First-principles data

(11-20) Hg2Zn3Se3Te2 surface (space group #160), 6.3 Å film | MACE-MPA-0 (machine-learned potential) | E_surf 0.15 J m-2
K3Ta2PbO9 (space group #164), V_{O}[0] (next to 1 Pb and 1 Ta), 30-atom cell, from the pure elements | SevenNet-l3i5 (machine-learned potential) | E_form 0.14 eV
Ca2Au3InAl4 (space group #115) | optB88-vdW | mean density of states in a window of roughly ±0.4 eV centred on E_F 0.422 states/eV per atom
KMnF3 (potassium manganese trifluoride) (space group #11), (001) face, 8.8 Å film | DFT-HSE06 (remark: not the ground state) | calculated band gap E_g 3.70 eV
(10-10) Rh2Co surface (space group #164), 4.6 Å film | DFT-r2SCAN | E_surf 2.41 J m-2
(0001) ZrTi6Ge4 surface (space group #166), 7.0 Å film | HSE12s (remark: doubtful: it includes the strain energy of another functional's geometry) | E_surf 1.98 J m-2
MoIr3Al2 (space group P4/mmm), (110) surface, 8.1 Å film | DFT-HSE06 | mean density of states in a window of roughly ±0.2 eV centred on E_F 0.424 states/eV per atom
ScPdGa (space group P-62m) | PBEsol+DMFT | largest long-lived d-shell local moment in the paramagnetic state 0.011 Bohr magnetons | largest instantaneous d-shell magnetic moment 0.770 Bohr magnetons | effective mass enhancement 1.002
Ca2AuN (space group Cmcm), (110) surface, 3.4 Å film | r2SCAN+D4 | E_vac − E_VBM 2.66 eV
Ba6PtSb2 (space group #157), P_{Sb}, 1 in 6 | DFT-HSE06 (remark: doubtful: it includes the strain energy of another functional's geometry) | ΔE_sub 0.48 eV
(100) Sc2MoGa5 surface (space group #107), 9.2 Å film | DFT-r2SCAN | vacuum work function 4.44 eV
Y4ZnSe3 (space group #139), Cl_{Se} (site 1 of 2), 1 in 12 | r2SCAN+D3(BJ) | ΔE_sub 0.67 eV
AlGaS2Se (space group #9) | r2SCAN-L | V/N 24.5 Å³ per atom
(100) Hf2NiZnN surface (space group #129), 13.6 Å film | DFT-r2SCAN | E_surf 1.72 J m-2
CaAg2O4 (space group I41/a), Pd substituting for Ag, 1 in 8 | AM05 (remark: doubtful: it includes the strain energy of another functional's geometry) | ΔE_sub -0.63 eV
In3S (space group #166) | r2SCAN+rVV10 | calculated band gap E_g 0.00 eV
RbNaCdO2, slab cut parallel to the (001) plane, about 7 Å thick (on the ordered crystal's own axes) | HISS | calculated minimum direct band gap 3.260 eV
(001) Ca2CdO3 surface (space group #71), 5.0 Å film | DFT (LDA) (remark: doubtful: it includes the strain energy of another functional's geometry) | E_surf 1.97 J m-2
RbLiBr2 (space group Immm), (100) surface, 6.4 Å film | DFT-HSE06 | calculated minimum direct band gap 4.749 eV
ZrNiInSe3 (space group #63), Mn_{Ni}, 1 in 6 | r2SCAN+rVV10 (remark: doubtful: it includes the strain energy of another functional's geometry) | ΔE_sub -0.90 eV
(100) CsHSe surface (space group #11), 9.5 Å film | DFT-PBEsol | E_surf 0.15 J m-2
(010) NbW surface (space group #65), 9.1 Å film | r2SCAN+rVV10 | E_surf 3.05 J m-2
RbMgBi (space group P4/nmm), Se substituting for Bi, 1 in 8 | r2SCAN+rVV10 (remark: doubtful: it includes the strain energy of another functional's geometry) | ΔE_sub -0.55 eV
ScTiNi (space group P-62m), Hf substituting for Ti, 1 in 9 | BEEF-vdW | mean density of states in a window of roughly ±0.4 eV centred on E_F 0.959 states/eV per atom